Al2SiO5 on GaN(0001), N atom (bonded to 3 Ga at 1.93 to 1.95 Å and 1 Ge at 2.03 Å; bonded to the added Ge; 1.6 Å into the GaN from the interface at the Ga face (0001) of GaN) at a Ga dangling bond (backed by three N) with Ge in place of the Ga (charge 0; 0.6 Å into the GaN from the interface at the Ga face (0001) of GaN) in a stack / r²SCAN ΔSCF on HSE06 geometries (remark: atoms' shifts narrowly missed their lab check; one small model of the interface) / N 1s core-level shift (CLS) from the mean binding energy inside the GaN in the absence of the defect: 0.00 eV
sapphire (Al$_2$O$_3$), Pb incorporated on the Al sublattice (Pb$_\text{Al}$), charge 0, spin 1/2, about C3 symmetry, nucleus: Al with 6 O at 1.82 to 1.99 Å, 2.95 Å from the atom with the most spin, mean of 3 alike / r²SCAN on HSE06 geometries / quadrupole coupling constant C$_Q$(²⁷Al): -2.92 MHz / local spin population from Voronoi analysis: -0.002 electrons
cation-deficient rocksalt ZnO with 8.33% Al and 4.17% compensating vacancies on the cation sublattice, 0 GPa, Zn$_{42}$Al$_4$O$_{48}$ quasirandom supercell, single configuration / r²SCAN+rVV10 / mean net Bader charge of Zn: 1.34 e / mean net Bader charge of Al: 2.58 e / mean net Bader charge of O: -1.39 e
unsupported (111) nanosheet comprising 6 cationic layers of orthorhombic Pca21-ZrO$_2$, polar axis c, with 1 × (OH⁻ added on the positive face and H⁺ added on the negative face), doped with 2 N for O and 1 O vacancy per 46 Å² cell, dopants in the outermost cation layer at the polarization's negative face / r²SCAN on r²SCAN+rVV10 geometries (remark: not checked against measurements; includes a lasting rearrangement of the host) / dissolution energy of N from NH$_3$ with formation of H$_2$O: 2.361 eV per N